Simulation summary

CdHg2SeTe2 (#156) by GGA-PBEsol -> volume 32.6 Å3/atom
AlBN2 (#156) by GGA-PBEsol -> density 3.327 g/cm³, average nearest-neighbor distance ⟨dNN⟩ 1.641 Å, lattice parameter along the a axis 2.851 Å, c 4.665 Å, average of the 4 shortest interatomic distances from the Al site 1.823 Å